Computed values

formula	space group	case	functional	remark	result
HgAu5Cu2	I4/mmm	-	DFT (r2SCAN)	-	density of states within about 0.4 eV of the Fermi level 0.282 states/eV per atom; highest zone-centre vibration of the computed cell 174.8 cm⁻¹
N$_6$TaTi$_5$	P-3m1	-	DFT-LDA	-	density of states within about 0.4 eV of the Fermi level 0.437 states/eV per atom
MgMoSe4	P2/c	-	LDA+SOC	-	density of states within about 0.4 eV of the Fermi level 0.465 states/eV per atom
Ba2CuO2Se	P4/mmm	-	r2SCAN+rVV10	doubtful	density of states within about 0.4 eV of the Fermi level 0.352 states/eV per atom
Sr4ZnCd	Cmmm	-	vdW-DF3-opt1	-	density of states within about 0.4 eV of the Fermi level 0.858 states/eV per atom
Ca6AgAuIn4	I4/mmm	-	hybrid DFT (HSE06)	-	density of states within about 0.4 eV of the Fermi level 0.439 states/eV per atom
HfSb$_2$ScTi$_2$	I4mm	-	optB88-vdW	-	density of states within about 0.4 eV of the Fermi level 0.902 states/eV per atom
Mo$_3$S$_4$Te$_4$Ti	P3m1	-0.5% [11-20] uniaxial strain	HSE06+D3(BJ)	-	density of states within about 0.4 eV of the Fermi level 0.184 states/eV per atom; energy relative to the unstrained cell 0.098 meV/atom; uniaxial stress, positive in tension -0.532 GPa
CdGe$_2$Se$_6$Sn$_3$	C2/m	-	DFT (r2SCAN)	-	density of states within about 0.4 eV of the Fermi level 0.126 states/eV per atom; highest zone-centre vibration of the computed cell 159.4 cm⁻¹
Co$_2$Lu	I4$_1$/amd	-	hybrid DFT (HSE06)	-	density of states within about 0.4 eV of the Fermi level 0.440 states/eV per atom; spin polarisation near the Fermi level -48.48 %; largest spin moment on one atom 1.600 μB
AlCu$_2$Ga$_3$O$_8$	R-3m	-	DFT (r2SCAN)	-	density of states within about 0.4 eV of the Fermi level 0.260 states/eV per atom; spin polarisation near the Fermi level -90.10 %; largest spin moment on one atom 0.694 μB
La$_3$NSn	Pm-3m	-	DFT (PBEsol)	-	density of states within about 0.4 eV of the Fermi level 0.668 states/eV per atom; highest zone-centre vibration of the computed cell 326.9 cm⁻¹
Nb2V2Au3	P3m1	-	WC	not the ground state	density of states within about 0.4 eV of the Fermi level 1.117 states/eV per atom; spin polarisation near the Fermi level 6.66 %; largest spin moment on one atom 1.674 μB
CuSe$_4$W	P2/c	-	DFT (PBEsol)	doubtful	density of states within about 0.4 eV of the Fermi level 0.578 states/eV per atom
Nb$_3$VW$_4$Zr$_4$	P2/m	-	DFT (r2SCAN)	-	density of states within about 0.4 eV of the Fermi level 1.075 states/eV per atom; highest zone-centre vibration of the computed cell 300.8 cm⁻¹; energy of mixing from ZrNbW and ZrVW in the Imma structure 2.27 meV/atom
barium disilicide (BaSi$_2$)	P6$_3$/mmc	-	DFT (r2SCAN)	-	density of states within about 0.4 eV of the Fermi level 0.270 states/eV per atom; Drude plasma energy (mean over directions) 3.499 eV; Drude plasma energy (in the basal plane) 3.585 eV; Drude plasma energy (along c) 3.321 eV; resistivity times mean free path, ρλ (mean over directions) 27.45 10⁻¹⁶ Ω m²; resistivity times mean free path, ρλ (in the basal plane) 26.76 10⁻¹⁶ Ω m²
B1 niobium monocarbide	-	-	r2SCAN+SOC	-	density of states within about 0.4 eV of the Fermi level 0.353 states/eV per atom
CuGe2P3	Cm	-	vdW-DF2	-	density of states within about 0.4 eV of the Fermi level 0.137 states/eV per atom
C$_5$V$_6$	C2/m	with the lattice vectors of Nb$_6$C$_5$	r2SCAN+SOC	-	density of states within about 0.4 eV of the Fermi level 0.645 states/eV per atom
In$_2$Ni	I4/mcm	-	DFT (r2SCAN)	-	density of states within about 0.4 eV of the Fermi level 0.461 states/eV per atom
Ta$_5$W	C2/m	-	WC	-	density of states within about 0.4 eV of the Fermi level 1.145 states/eV per atom
La$_4$O	Pm-3m	-	BEEF-vdW	-	density of states within about 0.4 eV of the Fermi level 1.256 states/eV per atom; shear modulus (Hill average) 24.67 GPa; Young's modulus (Hill average) 62.86 GPa; elastic constant C11 66.87 GPa; elastic constant C12 36.07 GPa; elastic constant C44 33.84 GPa
LaMg$_2$Pt$_4$Sc$_2$Y	C222	-	vdW-DF2	-	density of states within about 0.4 eV of the Fermi level 0.788 states/eV per atom; energy of mixing from MgLaScPt2 and MgYScPt2 in the I-4m2 structure 1.706 meV/atom
NiAuSn2	P-3m1	-	hybrid DFT (HSE06)	-	density of states within about 0.4 eV of the Fermi level 0.349 states/eV per atom; highest zone-centre vibration of the computed cell 218.5 cm⁻¹; energy of mixing from AuSn and NiSn in the P63/mmc structure -30.68 meV/atom